Computed values

F_O in a-InGaZnO₄, at an O site originally bonded to Ga at 1.86 Å, Ga at 1.90 Å, Zn at 2.06 Å, In at 2.29 Å by r²SCAN (remark: a learned potential made the glass; not checked against measurements; one site in one model) -> reaction energy ΔE for V_O (charge 0) + ½F₂ → filled site (charge +1) with EF at the conduction band minimum (negative if favourable) -4.88 eV, reaction energy ΔE for V_O (charge +2) + ½F₂ → filled site (charge +1) with EF at the conduction band minimum (negative if favourable) -4.06 eV